DFT results

| Compound | Space group | System | Functional | Remark | Result | experiment |
|---|---|---|---|---|---|---|
| (010) ordered Ga$_{1.5}$Al$_{0.5}$NAs surface | Cm, monoclinic | 7.1-Å-thick slab | LDA | doubtful: it includes the strain energy of another functional's geometry | specific surface energy 0.2 J/m² | - |
| Nb$_5$W$_4$ | I4/mmm, tetragonal | Zr$_{\mathrm{Nb}}$ center (8-fold site), 1 of 15 replaced | AM05 | - | N(E) within ~0.4 eV of E$_F$ 0.855 states/eV per atom | - |
| MgCd3Sc6Ag2 | I4mm | - | PBEsol | - | volume per atom 21 Å3/atom | - |
| (10$\bar{1}$1) Mn$_3$Ga$_4$ surface | R$\bar{3}$m, rhombohedral | 3.5-Å-thick slab | r2SCAN+rVV10 | doubtful | N(E) within ~0.2 eV of E$_F$ 0.349 states/eV per atom; spin polarisation near the Fermi level 15.44 % | - |
| c-Zr$_3$N$_4$ | I$\bar{4}$3d, cubic | - | HISS | - | calculated widest band gap in the vicinity of the Fermi level 2.047 eV; calculated energy of the lowest unoccupied state relative to the highest occupied state 2.047 eV | band gap 1.6 eV (cubic Th3P4 type, direct; spectroscopy combined with theory, soft X-ray spectroscopy) |
| Mg2Zn2SnSiO8 | C2/m | - | rigid-ion Morse (force field) | - | transverse sound velocity v$_t$ of the polycrystalline aggregate 3.639 km s⁻¹; Θ$_D$ (elastic) 549.9 K | - |
| Ni$_6$CoPt | P$\bar{6}$m2, hexagonal | - | MACE-MPA-0 (machine-learned potential) | - | volume per atom 12 Å3/atom | - |
| (101) Sc$_5$Ru$_4$Pt surface | P4/mmm, tetragonal | 6.2-Å-thick slab | HSEsol | - | N(E) within ~0.2 eV of E$_F$ 0.354 states/eV per atom | - |
| Au$_9$AgIn$_2$ | P4/mmm, tetragonal | neutral Ag$_{\mathrm{Au}}$ center (site 3 of 4), 24-atom simulation cell, with respect to the elemental phases | LDA | doubtful: it includes the strain energy of another functional's geometry | E$_{form}$ 0.0 eV | - |
| NbWMoS$_6$ | P3m1, trigonal | neutral S$_{\mathrm{W}}$ center, 36-atom simulation cell, with respect to the elemental phases | rev-vdW-DF2 | doubtful: it includes the strain energy of another functional's geometry | E$_{form}$ 6.1 eV | - |
| (100) Zr$_2$Zn$_3$ surface | Fdd2, orthorhombic | 9.3-Å-thick slab | PBEsol | - | work function φ 3.8 eV | - |
| (100) CaMnRhP$_2$ surface | I$\bar{4}$m2, tetragonal | 3.9-Å-thick slab | MS-B86bl | - | largest atomic spin magnetic moment 3.639 μ_B | - |
| MgZnSe2 | I-42d | - | PBEsol | - | harmonic mean of the directional hole effective masses 0.351 m0; Hill shear modulus 20.06 GPa; Young's modulus E in the Hill approximation 53.77 GPa; second-order elastic constant C$_{11}$ 73.13 GPa; second-order elastic constant C$_{12}$ 47.64 GPa | - |
| ScPt2Zn | P4/mmm | (110) surface, 4.7 Å film | vdW-DF | - | calculated band gap 0.0 eV | - |
| (110) MnFe$_2$Ni$_3$ surface | Amm2, orthorhombic | 6.1-Å-thick slab | HSE06 | - | work function φ 3.9 eV | - |
| HfZrCS | P$\bar{3}$m1, trigonal | Br$_{\mathrm{S}}$ center, 1 of 8 replaced | r2SCAN | - | ΔE$_{sub}$ 2.4 eV | - |
| Sc4H11F | Cm | neutral O interstitial, 32-atom cell | HSE06 | - | calculated widest band gap in the vicinity of the Fermi level 1.060 eV; calculated energy of the lowest unoccupied state relative to the highest occupied state 1.060 eV | - |
| PaCl4 | I41/amd | - | r2SCAN | - | calculated band gap 0.5 eV | - |
| SrAu$_4$Zn$_6$ | P$\bar{6}$m2, hexagonal | neutral Zn$_{\mathrm{Au}}$ center (8-fold site), 33-atom supercell | PBEsol+D3(BJ) | - | N(E) within ~0.4 eV of E$_F$ 0.369 states/eV per atom | - |
| Cd2Hg3Zn2Te7 | P1 | Li substituting for Hg (site 3 of 3), 1 in 6 | PBEsol | - | calculated widest band gap in the vicinity of the Fermi level 0.363 eV; calculated energy of the lowest unoccupied state relative to the highest occupied state 0.000 eV | - |
| ZrTiAg | P4/nmm, tetragonal | - | r2SCAN | - | unit cell dimension a 3.494 angstrom; cell length c 9.395 angstrom; ρ 7.152 g/cm^3; average nearest-neighbor distance 2.857 angstrom; smallest interatomic separation 2.745 angstrom | - |
| HgFeC$_4$N$_4$S$_4$ | I$\bar{4}$, tetragonal | neutral C$_{\mathrm{N}}$ center, 28-atom supercell | HSE06 | - | N(E) within ~0.4 eV of E$_F$ 0.004 states/eV per atom; M$_{tot}$ per cell 9 μ_B; largest atomic spin magnetic moment 3.733 μ_B | - |
| (010) ordered Hg$_{0.5}$Zn$_{0.5}$S surface | Pna2$_1$, orthorhombic | 7.9-Å-thick slab | PBEsol | - | calculated E$_g$^dir 1.648 eV | - |
| Y$_3$CuZn$_2$ | P4/mmm, tetragonal | - | r2SCAN | - | volume per atom 22 Å3/atom | - |
| Ru3Ir2Co5 | P3m1 | - | optPBE-vdW | - | N(E) within ~0.4 eV of E$_F$ 1.105 states/eV per atom; spin polarisation near the Fermi level -10.62 %; largest atomic spin magnetic moment 1.639 μ_B | - |
| Ga5As3Sb2 | Cm | Te substituting for Sb, 1 in 6 | vdW-DF2 | doubtful: it includes the strain energy of another functional's geometry | ΔE$_{sub}$ -0.2 eV | - |
| ZnInGa | C2/m, monoclinic | - | HSE03+SOC | - | calculated band gap 0.0 eV | - |
| Al$_2$Se$_5$ | C2/m, monoclinic | two-dimensional crystal, 4 ML | LDA | - | electron affinity 4.2 eV | - |
| NiPdZn$_{10}$ | Imm2, orthorhombic | - | r2SCAN | - | N(E) within ~0.4 eV of E$_F$ 0.274 states/eV per atom; enthalpy of mixing ΔH$_{mix}$ from the P$\bar{6}$2m end members PdZn$_5$ and NiZn$_5$ 1.390 meV per atom | - |
| (11$\bar{2}$0) CsInBiH surface | P3m1, trigonal | 4.8-Å-thick slab | AM05 | - | ionization energy 3.5 eV | - |
| Y2Cr2CSi2 | C2/m | - | optPBE-vdW | - | N(E) within ~0.2 eV of E$_F$ 0.425 states/eV per atom | - |
| stannite Cu2CdSiTe4 | I-42m | Se substituting for Cu, 1 in 8 | PET-OMat-S (machine-learned potential) | - | ΔE$_{sub}$ 1.5 eV | - |